Computed values

GeSi₂O₆ in #21, ε_biax = -1.5% in the (001) plane, all other strains zero by PBE => mean nearest-neighbour distance 1.627 Å, distance from oxygen to the closest atom in its first coordination shell 1.609 Å, distance from O to its farthest first-shell neighbor 1.734 Å
IrAl in #156 by optB86b-vdW => mean density of states in a window of roughly ±0.2 eV centred on EF 0.519 states/eV per atom
Tm₃V₂Fe₂ in #57 by PBE => mean atomic volume 19.5 Å^3/atom
MgZnO2 in R3m, +1.6% biaxial strain in the (0001) plane, other dimensions held by PBEsol => ε(0) 8.1
W₃Ni₂ in #123 by PBE (remark: doubtful) => mean density of states in a window of roughly ±0.2 eV centred on EF 0.835 states/eV per atom
Mn₃Co₆Ga₂Sn in #164 by RPBE => net spin moment 1.11 Bohr magnetons per atom
SnTiI8 in P2 by PET-OMAD-S+D3(BJ) (machine-learned potential) => lowest Γ-point phonon frequency excluding acoustic modes (imaginary reported as negative) 27.54 cm⁻¹
TiMoN2 in P-6m2, at 3 GPa by PET-OMat-S (machine-learned potential) => mean atomic volume 9.8 Å^3/atom
SnGe₃O₈ in #65 by PBEsol+D3 => conduction-band effective mass 0.18 m0
Cs₂CaV₄O₁₂ in #123 by PBEsol => formation energy per atom -2.55 eV atom⁻¹
Fe6PtNi5 in P4/mmm, +1.6% uniaxial strain along [110], other dimensions held by PBE => mean density of states in a window of roughly ±0.4 eV centred on EF 0.810 states/eV per atom, spin polarization P close to the Fermi level -53.96 %, maximum atom-resolved spin moment 2.744 μB, total energy per atom referenced to zero strain 2.208 meV atom⁻¹, stress along the uniaxial loading direction (positive for tension) 3.925 GPa
CuPt-ordered InAlP₂ in #160, pressurized to 0.5 GPa by HSE06@PBE => calculated E_gap 2.05 eV [lab value: Al0.5In0.5P (alloy, F-43m): smallest direct gap 2.61 eV (film, 6e+17 carriers per cm³, p-type cladding layer in laser structure, photoreflectance)]